Task: estimate the PBEsol result for Ge₃Si₃N₈ [No. 174] (-1.6% biaxial strain parallel to (0001)).
Answer: energy difference ΔE with respect to the unstrained lattice 8.734 meV/atom and average in-plane stress (σxx + σyy)/2 (tensile > 0) -7.597 GPa

Task: estimate the PBEsol result for RuCoNi [No. 11] (+0.5% biaxial strain parallel to (100)).
Answer: distance from Co to its farthest first-shell neighbor 2.568 Å and relative change in the (100) interplanar spacing -0.338 %